clean β-Si3N4(0001) slab, surface Si atom (bonded to 3 N, and to Cl of the adsorbate; 0.3 Å below the adsorbate-free surface's top heavy atom; Si-N 1.70 to 1.76 Å, Si-adsorbate Cl 2.08 Å) beside intact adsorbed TaCl5, coverage 0.67 per nm²; HSE06 ΔSCF on r²SCAN+rVV10 geometries (remark: its lab check passed, but had no case like this; the surface is metastable, as it has a lower form; partly dissociated, with a bond stretched by over 18%); Si 2p3/2 binding energy (referenced to the vacuum level of the adsorbate-free surface, calibrated to one measured line): 108.17 eV; Si 2p3/2 core-level shift with respect to the substrate line: 1.36 eV